{"compound": "tetragonal CsKBrI", "space_group": "P4mm", "system": "+1% (100) biaxial strain", "method": "HSE06@PBE", "calculated direct band gap [eV]": 5.010}
{"compound": "fluorite-type YH2", "method": "DFT-r2SCAN", "remark": "without LO-TO splitting", "highest optical phonon frequency at Γ [cm⁻¹]": 1129}